a single Re adatom on Fe(100) was studied in RPBE, where its nearest-neighbor Fe distance at the saddle point of the minimum-barrier hop equals 2.18 Å, its adatom height at the transition state of the easiest hop, relative to the clean surface's outermost atom equals 0.94 Å, its atoms-in-molecules (AIM) charge at the saddle point of the minimum-barrier hop equals -0.31 e and its magnitude of the adatom's Hirshfeld spin moment at the transition state of the lowest-barrier hop equals 1.33 μB. Within rev-vdW-DF2, the decomposition of SiCl$_3$CH$_2$CHCH$_2$* into SiCl$_2$CH$_2$CHCH$_2$* and Cl* over Ni/Si-terminated NiSi(010) (lattice constants ordered b < a < c) (remark: the saddle is mainly another motion than the bond's breaking) is found to have a Si-Cl separation at the saddle point for the dissociating bond of 2.10 Å, a magnitude of the imaginary vibrational wavenumber at the saddle point, slab kept rigid of 76 cm-1, a net Bader charge on the adsorbate in the activated complex of -1.40 e and a ZPE difference between transition state and initial state of -0.03 eV. An In atom (with a share of the trapped electrons; neighbours O at 2.16, 2.21, 2.21 and 2.35 Å; nearest metal In at 3.00 Å; 1.96 Å from the defect) at an O vacancy (charge 0; the missing O was bonded to 4 In; nearest metals In at 1.7 Å, In at 2.0 Å, In at 2.5 Å, In at 2.9 Å and Zn at 3.7 Å) in amorphous In-Ga-Zn oxide (In:Ga:Zn = 10:1:1) was studied in HSE06 ΔSCF on r2SCAN geometries (remark: not checked against measurements; a learned potential made the glass), where its In 3d chemical shift in binding energy, referenced to the average of all In sites in the defect-free film equals -0.23 eV. Within DD-PBE0 on HSE06 geometries, cobalt on the titanium site in rutile titania (charge -1, spin 2, about D2h symmetry, nucleus: Ti with 6 O at 1.90 to 1.99 Å, 2.93 Å from the atom with the most spin, mean of 2 alike) (remark: hardly checked against measurements for such a metal; the ground state is unsure) is found to have a ⁴⁷Ti Fermi contact term a$_{iso}$ of 0.41 MHz and a ⁴⁷Ti anisotropic hyperfine coupling b (A∥ = a + 2b) of -0.15 MHz. Within r²SCAN, interstitial titanium in Ni$_3$Si (trinickel silicide) (Pm-3m, cubic) (remark: not checked against measurements; it pushes an atom of Ni off its site) is found to have a solution energy of Ti relative to bulk Ti of 3.19 eV. Ta on Hf's site next to interstitial H in HfO2 (Pca21) (charge -1, spin 1/2, about C1 symmetry, nucleus: Hf with 7 O at 2.06 to 2.25 Å, 3.67 Å from the atom with the most spin) was studied in HSE (remark: hardly checked against measurements for such a metal; the electron may be partly the host's own; the isotropic part lacks core polarization), where its ¹⁷⁷Hf A-tensor eigenvalue of smallest magnitude equals 4.93 MHz, its intermediate-magnitude principal value of the ¹⁷⁷Hf hyperfine tensor equals 5.06 MHz and its ¹⁷⁷Hf A-tensor eigenvalue of largest magnitude equals 6.14 MHz. Within harmonic transition-state theory on RPBE//rev-vdW-DF2, the reaction CH3CH2I* → C2H5* + I* on Ru(0001) precovered with 5.9 CH3 per nm² (1.02 nm² cell) (remark: any barrier to entering the layer is left out) is found to have a log10 of the reactive sticking coefficient at 300 °C, neglecting site blocking by the layer of -4.8. a single Ta adatom at a B step (with a triangular microfacet) of Hf(0001) was studied in transition-state theory on RPBE with PBEsol's prefactor (remark: the same calculation in r2SCAN+rVV10 missed its lab check on barriers; the adatom is metastable, as it's lower once it enters or rearranges the surface; the prefactor is assumed, and may be tenfold off; only a scale, as the barrier is under 3 kT), where its rate constant k(100 °C) per path for descent of the step by the exchange mechanism equals 9.6e+10 s⁻¹, its rate constant k(250 °C) per path for descent of the step by the exchange mechanism equals 2e+11 s⁻¹ and its rate constant k(400 °C) per path for descent of the step by the exchange mechanism equals 3e+11 s⁻¹. Within PBEsol ΔSCF on r2SCAN+rVV10 geometries, a C atom (bonded to H and 2 C; C-C 1.36 to 1.49 Å) of intact adsorbed aniline on bare Si(111), with adatoms and rest atoms (2×2) (coverage 0.65 per nm²) (remark: not checked against measurements; the real surface's full reconstruction is left out) is found to have a core-level C 1s binding-energy shift (relative to C bonded to H and 2 C in gaseous aniline, 1.39 and 1.40 Å from its heavy neighbours) of -1.50 eV. A gain peak (mostly the O-H stretch of weakly hydrogen-bonded OH bonded to Hf and Si) in the infrared difference spectrum (after less before, reacting groups only, field normal to the surface, 20 cm-1 line width) of the step B-O-H* + HfCl4 → B-O-HfCl3* + HCl (earlier: BCl3 binds at O-H and loses Cl as HCl, then H2O replaces the grafted group's Cl with OH, releasing HCl (twice)) on α-cristobalite SiO$_2$(101) with a single-silanol density of 4.9 nm⁻² (simulation cell of 1.6 nm²) was studied in r2SCAN+rVV10 (remark: such values missed their lab check in r2SCAN+rVV10; the product may have lower forms), where its harmonic vibrational frequency equals 3614 cm-1. Within HSE06 on r2SCAN geometries, an O atom (bonded to 1 Ga and 2 Zn; 2.69 Å from the defect) at an O vacancy (charge +2; the missing O was bonded to 2 Ga and 1 Zn; nearest metals Ga at 1.9 Å, Zn at 2.2 Å, Zn at 3.3 Å, Zn at 3.5 Å and Zn at 3.5 Å) in amorphous GaZnO_x (Ga/Zn = 1/5) (remark: such values missed their lab check; a learned potential made the glass; includes a lasting rearrangement of the glass) is found to have a ¹⁷O quadrupolar coupling constant C_Q of 5.37 MHz. Within r2SCAN+rVV10, the reaction Si-O + H2 → Si-H + H-O of one molecule with one Si-O bond in amorphous Hf2Si2O5N2 (at one 1.63 Å bond picked for a low product, with the attacked Si bonded to 1 O and 3 N, and the leaving O to 1 Si and 2 Hf at angles of 123° and 126° to the bond) (remark: barely checked against measurements; a learned potential made the glass; probably about 0.2 eV too low, to judge by coupled cluster on molecules; the search is unsure in glasses with a metal; the highest of 2 saddles; a higher saddle may lie on the way) is found to have an E$_{TS}$ (vs. free gas + empty glass) of 3.46 eV and an energy barrier relative to the most stable pre-reaction complex at the bond of 3.69 eV. Aluminum on the boron site in hexagonal boron nitride (at the measured lattice, charge -1, spin 1/2, about Cs symmetry, nucleus: N with 3 B at 1.44 to 1.50 Å, 1.5 Å from the atom with the most spin) was studied in DD-PBE0 on HSE06 geometries (remark: this charge is never the stable one), where its a$_{iso}$(¹⁴N) equals 25.9 MHz, its nitrogen-14 anisotropic hyperfine parameter (A∥ − a)/2 equals 4.03 MHz, its ¹⁴N nuclear quadrupole coupling constant equals 0.77 MHz and its Voronoi atomic spin population ρ equals 0.083 electrons. Within DD-RSH-CAM, nickel on the tin site in ordered inverse spinel dizinc stannate (P4$_1$22, tetragonal) (remark: this method missed its lab check on levels) is found to have a zero-phonon energy for hole capture at a centre of charge -2 of 3.04 eV, a Franck-Condon shift d$_{FC}$ for capture of a hole by a center of charge -2 of 0.99 eV, an average phonon energy ⟨ħω⟩ for hole trapping at a defect of charge -2 of 65 meV, a S (Huang–Rhys, lower bound) for h⁺ capture at q = -2 of 15.2, a classical activation barrier to radiationless hole capture at a centre of charge -2 of 1.06 eV and a photoluminescence peak energy for radiative recombination of a valence-band hole with the defect in charge state -2 of 2.05 eV. Within harmonic transition-state theory on RPBE//rev-vdW-DF2, the reaction Ru(acac)2(CO)2* → Ru(acac)(CO)2* + acac* on Al-terminated RuAl(100) precovered with 2.5 CH3 per nm² (1.61 nm² cell, acac: acetylacetonate) (remark: any barrier to entering the layer is left out; may be too fast, as any rise to the separated fragments isn't counted) is found to have a log10 of the reactive sticking coefficient at 300 °C, neglecting site blocking by the layer of -0.4. The etch step F2(g) → 2 F (near the surface, with no covalent bond to it), with none of the surface's bonds parted, where those two aren't free atoms, but lie 1.9 Å apart as the molecule's anion (the first reaction of F2 near the C-C dimer bond of (*C)2(*CH)CH) on diamond(100)-(2×1), with one H on each dimer atom (1.01 nm² cell) was studied in r2SCAN+rVV10 (remark: this method missed its lab check on barriers; another bond may react more easily; no saddle was found), where its activation barrier from the start of the path equals 0.00 eV. Within ωB97X-D3(BJ), the reaction of Sn(CH$_3$O)$_2$Cl$_2$ with CH$_3$OH to form Sn(CH$_3$O)$_3$Cl and HCl in the gas phase is found to have a bond length r(Sn–Cl) (reactant 1, reacting bond) of 2.30 Å, a Sn–Cl Mayer bond order in the first reactant (reacting bond) of 1.00, a first reactant's Hirshfeld charge on tin of 0.69 e, a H–O interatomic distance for the bond undergoing reaction in the second reactant of 0.96 Å and a Mayer bond order of the reacting H-O bond in the second reactant of 0.98. Within r²SCAN, the C interstitial near the Al$_2$O$_3$/4H-SiC(0001) interface (interface 1, 4H-SiC (0001) (Si face)/amorphous Al$_2$O$_3$, d = 1.1 Å into the Al$_2$O$_3$, in the +2 charge state bonded to 1 Al + 2 O, in the -2 charge state to 3 Al + 1 O) (remark: one site in one model; includes a wider rearrangement of the stack; the defect moves or rebonds away from this site; not converged with the cell's size; its depth differs with its charge; the same calculation in HSE06 missed its lab check) is found to have an effective electron correlation energy, U_eff, of the defect in charge state -1 of -0.66 eV. the reaction in which H$_2$O$_2$ keeps its own O–O bond while splitting the In–O bond of In(OH)$_2$(H$_2$O)–OSi(OH)$_3$ (a cluster model of indium silicate) in water (plus 3 explicit H2O, etchant conc. 1 M, route beginning with attachment of the incoming group to the metal) was studied in ωB97M-V/C-PCM//B3LYP-D4 (remark: this method missed its lab check; a structure keeps a stray imaginary mode; the metal has fewer neighbors than in many solids, so may react far more easily than its film; the metal may hold too few waters; ωB97M-V's barriers on metals are below measured ones; forms with a further bridge, which can be much lower, were left out), where its largest free energy barrier at 25 °C measured from the reactants or any preceding minimum equals 45.7 kJ mol⁻¹ and its base-10 logarithm of the per-bond Eyring rate in s⁻¹ at 25 °C and an etchant concentration of 1 mol L⁻¹ equals 4.8. polar Pca2₁ HfO$_2$ with cation-site fractions of 6.25% Al and 6.25% Ta ((001) epitaxial film, biaxial strain of -2%, alloy modelled by one Hf$_{28}$Al$_2$Ta$_2$O$_{64}$ SQS, spatially uniform switching by oxygen transit through the metal planes, via Pbcm) was studied in LDA (remark: the same calculation in r2SCAN+rVV10 missed its lab check; real films switch at far lower fields), where its intrinsic E$_c$ from the steepest slope of the path (forward) equals 18.4 MV/cm and its theoretical intrinsic coercivity from the steepest slope of the polarization-reversal path, backward equals 14.7 MV/cm. the intermediate in the aqueous oxidation of the Si-B bond of SiF3-BH3⁻ (a cluster model of boron-doped silicon) by peracetic acid (3 further explicit waters, etchant at 1 mol/L, multistep oxidation; at this point: adduct) was studied in B3LYP-D4/C-PCM, where its length of the Si–B bond to the leaving group equals 2.006 Å, its new-bond length d(Si–O) equals 1.922 Å and its angle between the newly formed bond and the leaving-group bond equals 87 °. the aqueous cleavage of the Si-Si bond of SiH(OSiH3)2-SiH3 (a cluster model of silicon's native oxide) by HF2⁻ with NH4⁺ (1 M pre-complexed etchant, +3 explicit H2O, associative route) was studied in PBE0-D3(BJ)/SMD//B3LYP-D4 (remark: this method missed its lab check), where its complexation free energy at 25 °C (reactant complex minus separated reactants) equals 34.0 kJ mol⁻¹, its G$_{rel}$ of the 1st TS (Si–F formation with 2-fold H transfer, 25 °C, separated reactants as reference) equals 56.6 kJ mol⁻¹, its Gibbs energy of the addition intermediate at 25 °C measured from the isolated reactants equals 36.1 kJ mol⁻¹, its ΔG‡ of TS2 for Si–Si scission with 2 H transfers at 25 °C, measured from the separated reactants equals 78.8 kJ mol⁻¹ and its relative Gibbs energy of the post-reaction complex (25 °C, separated reactants as zero) equals -88.3 kJ mol⁻¹. Manganese on the gallium site neighboring the nitrogen vacancy in α-gallium(III) nitride (charge 0, spin 5/2, about Cs symmetry, nucleus: Mn with 3 N at 2.06 Å, part of the defect and with the most spin) was studied in DD-PBE0 on HSE06 geometries, where its Voronoi atomic spin population ρ equals 4.529 electrons. Within HSE, S on O's site next to a vacancy of Zn in wurtzite ZnO (P63mc) (in its lowest form at each charge) (remark: not checked against measurements) is found to have a (0/-2) charge transition level above the VBM at -1.5% hydrostatic volume change of 1.728 eV, a (0/-2) charge transition level above the VBM at +1.5% hydrostatic volume change of 1.689 eV, an ε(0/-2) − E$_{VBM}$ at -2% biaxial (001) strain of 1.701 eV, an ε(0/-2) − E$_{VBM}$ at +2% biaxial (001) strain of 1.716 eV, a defect level E(0/-2) − E$_v$ in the most stable orientation, uniaxially stressed along [100] to -1% strain of 1.692 eV and a defect level E(0/-2) − E$_v$ in the most stable orientation, uniaxially stressed along [100] to +1% strain of 1.699 eV. the hcp Ru(0001) / L12 Zr3Al(111) junction (bottom-to-top order, 16:3 surface-cell match, maximum strain 0.4%, 30° twist between close-packed rows of successive crystals) was studied in LAK + Landauer transport (remark: the same calculation in r2SCAN missed its lab check on sharp joins of pure metals; an idealized interface), where its RA equals 1.71 fΩ m², its average probability that an electron coming from the lower Ru is reflected equals 80.3 %, its mean electron reflection probability, upper Zr$_3$Al side equals 33.9 % and its Landauer conductance per unit area equals 0.3337 ×10¹⁵ S/m². Within DD-RSH-CAM, erbium on the tantalum site in ferroelectric SBT (remark: 4f levels left out) is found to have a transition level ε(0/2−) measured from the VBM of 1.60 eV and a transition level ε(0/2−) measured down from the CBM of 2.83 eV. Within r2SCAN-D4//ωB97X-D3(BJ), gaseous NiCl2(NH3) (name: amminedichloronickel) (remark: not checked against measurements; this method's vertical and adiabatic electronic energies are in an impossible order, so at least one is poor) is found to have a vertical ionisation energy (VIE) of 9.35 eV. Within ωB97M-V/SMD//B3LYP-D4, the second transition state in the aqueous cleavage of the Si-Si bond of SiH(OSiH3)2-SiH3 (a cluster model of silicon's native oxide) by HF2⁻ with NH4⁺ (3 further explicit waters, etchant at 1 mol/L, its parts already together, associative path; at this point: Si-Si breaks and 2 H transfers) is found to have a Si-Si WBO (bond to leaving group) of 0.40, an IAO-derived charge of the silicon center of 1.55 e and a leaving Si atom charge (IAO) of -0.15 e. Vanadium on the zinc site in ordered Mg$_{0.25}$Zn$_{0.75}$Se (P-43m, cubic) (ordered phase of the alloy) was studied in r²SCAN, where its Bader charge on V for defect charge state q = +1 equals 1.43 e and its Bader charge on V for defect charge state q = 0 equals 1.24 e. An O atom (bonded to 1 Ga and 2 Zn; to 1 Ga and 3 Zn without the defect; 3.24 Å from the defect) at an O vacancy (charge +2; the missing O was bonded to 2 Ga and 1 Zn; nearest metals Zn at 2.5 Å, Ga at 2.9 Å, Ga at 2.9 Å, Zn at 2.9 Å and Ga at 3.1 Å) in amorphous GaZnO_x (Ga/Zn = 1/1) was studied in r²SCAN (remark: such values missed their lab check; a learned potential made the glass; includes a lasting rearrangement of the glass), where its ¹⁷O quadrupolar coupling constant C_Q equals 4.63 MHz and its EFG tensor asymmetry equals 0.64. Within r²SCAN, interstitial Sn in zinc-blende GaP (F-43m) (in the lowest form on its migration path) (remark: a rival form or path lies close; not checked against measurements) is found to have a lowest principal value of the force dipole tensor at defect charge q = +2, Fermi level at the top of the valence band (positive when it dilates the crystal) of 16.8 eV, a middle of the three eigenvalues of the elastic dipole P, charge state q = +2, Fermi level pinned at the VBM, P > 0 for expansion of 16.9 eV and a largest principal value of the elastic dipole tensor in charge state +2 with the Fermi level at the VBM (positive for lattice expansion) of 17.4 eV. Within DD-PBE0 on HSE06 geometries, carbon on the oxygen site neighboring gallium on the aluminum site in α-aluminium oxide (R-3c, rhombohedral) (charge -1, spin 1/2, about C1 symmetry, nucleus: O with 4 Al at 1.86 to 1.96 Å, 2.7 Å from the atom with the most spin, mean of 2 alike) is found to have a ¹⁷O isotropic hyperfine coupling constant of -31.2 MHz, an A$_{dip}$(¹⁷O) (A∥ = A$_{iso}$ + 2A_dip) of -5.88 MHz, an eQV_zz/h at the ¹⁷O nucleus of 2.33 MHz and a Voronoi atomic spin population ρ of 0.040 electrons.